First-principles data

With r2SCAN+rVV10, we obtain for WCl5 adsorbed on chlorinated monoclinic HfO2(-111), with 2.3 terminal Cl and 6.9 bridging Cl per nm² (coverage 0.76 per nm², intact) a deformation energy of the surface of 0.10 eV, a deformation energy of the adsorbate of 0.42 eV, an interaction energy of the deformed adsorbate and surface of -1.17 eV, a nonlocal dispersion term of the adsorption energy of -0.46 eV, a zero-point energy change on adsorption of 0.02 eV and a highest harmonic wavenumber of the adsorbate of 408 cm-1.